Calculated properties

Task: estimate the DFT-HSE06 result for interstitial H near the interface of SiO2 on relaxed Si0.25Ge0.75(001) (depth 0.6 Å in Si0.25Ge0.75 (interface 2), 2-fold Si coordination for q = +1, 1-fold for q = -1) (remark: one site in one model; shallow levels aren't counted; its rebonding leaves an atom further out short of a bond).
Answer: q(EF = E_VBM), Si0.25Ge0.75 1 e and q (EF at Si0.25Ge0.75 CBM) -1 e